Simulation summary

Mn4Co8ZnIn3 (space group Pm-3m) / DFT-PBEsol / transverse speed of sound in a polycrystal 2.874 km/s / elastic Debye temperature 415.1 K
Pd13In3 (space group #38), neutral Pd vacancy (site 5 of 7), 32-atom host supercell, Pd-rich regime / GAM (remark: doubtful: it includes the strain energy of another functional's geometry) / formation energy 1.31 eV
ordered BiI0.5Br2.5 (space group #1) / PBEsol+D3 (remark: doubtful) / hole mass (harmonic mean over directions) 1.512 m_e
Zn4SSe2Te (space group #160), (11-20) surface, 6.0 Å thick / rev-vdW-DF2 / ionization potential 5.72 eV
WMo3Se5Te3 (space group #6), neutral Se self-interstitial, 24-atom cell, chemical potentials of the pure elements / vdW-DF-cx (remark: doubtful: it includes the strain energy of another functional's geometry) / formation energy 2.19 eV
In2GaP2Sb (space group #119) / DFT-r2SCAN / lattice constant a 4.209 Å / lattice constant c 18.02 Å
Cd2SnO4 (space group #12), (100) surface, 10.0 Å thick / HISS+SOC / calculated band gap 3.07 eV
CdGeO3 (space group #15) / DFT-r2SCAN / lattice constant a 10.21 Å / lattice constant b 9.681 Å / lattice constant c 5.389 Å / density 5.943 g/cm³ / mean distance to the nearest neighbour 1.839 Å / β of the conventional cell 102.2 ° [measured: density 5.7 g/cm³ (diopside type, direct density measurement)]
Al4InP3Sb2 (space group Imm2) / evGW0@r2SCAN / calculated band gap 1.54 eV
FeCo4Pd4Pt (space group #25) / PET-OMat-S (machine-learned potential) / shear modulus (Hill average) 79.97 GPa / Young's modulus (Hill average) 203.1 GPa / highest zone-centre vibration of the computed cell 221.8 cm⁻¹ / energy of mixing from FeCo4Pt5 and FeCo4Pd5 in the Pmmm structure -2.462 meV/atom / Poisson's ratio (Hill average) 0.270 / longitudinal speed of sound in a polycrystal 4.744 km/s
MoAl5 (space group R-3c), Bi substituting for Mo, 1 in 8 / DFT-HSE06 / density of states within about 0.4 eV of the Fermi level 0.289 states/eV per atom
Ni2VP3 (space group Pmc21) / DFT-HSE06 / calculated band gap 0.00 eV
YSc2AlN4 (space group R-3m), neutral Al vacancy, 32-atom cell / DFT-r2SCAN (remark: doubtful: the moment doesn't fit the electron count, so bands are partly filled on this k-mesh) / net spin moment of the cell 2.663 μB / largest spin moment on one atom 0.354 μB
Ag2HgSiSe2Te2 (space group #5) / DFT-HSE06 / volume 28.9 Å³ per atom
Sr5Al5Sn (space group #187) / OFR2 (remark: doubtful) / density of states within about 0.4 eV of the Fermi level 0.386 states/eV per atom
Zr3TaS8 (space group #166), Nb substitutional on Ta, 1 in every 4 substituted / EV93 / density of states within about 0.4 eV of the Fermi level 0.335 states/eV per atom
RuRhCo (space group #156), Mn substitutional on Rh, 1 in every 9 substituted / DFT-HSE06 / largest spin moment on one atom 3.926 μB
PdAuAl4 (space group #123), (101) surface, 13.7 Å thick / r2SCAN+D3(BJ)-ATM+SOC (remark: doubtful: it includes the strain energy of another functional's geometry) / surface energy 1.42 J/m²
Ti3Te4 (space group #12), (110) surface, 3.6 Å thick / DFT-HSE06 (remark: doubtful) / calculated band gap 0.41 eV
SrNi4In2 (space group #140) / DFT-PBEsol / bulk modulus 87 GPa
La2NSeF (space group #12) / PET-MAD-S 1.6 (machine-learned potential) / shear modulus (Hill average) 28.51 GPa / Young's modulus (Hill average) 74.19 GPa / Poisson's ratio (Hill average) 0.301 / longitudinal speed of sound in a polycrystal 4.143 km/s / transverse speed of sound in a polycrystal 2.210 km/s / elastic Debye temperature 261.6 K
Ti2FeIr (space group #123) / DFT-PBEsol / density of states within about 0.4 eV of the Fermi level 0.765 states/eV per atom / spin polarisation near the Fermi level 32.62 % / largest spin moment on one atom 0.942 μB
AuGeP2 (space group I-42d), (110) surface, 7.8 Å film / r2SCAN+SOC / ionization potential 5.26 eV
In4Al3As4Sb3 (space group #44), neutral Al vacancy (site 1 of 3), 28-atom cell, chemical potentials of the pure elements / DFT-r2SCAN (remark: doubtful) / formation energy 3.16 eV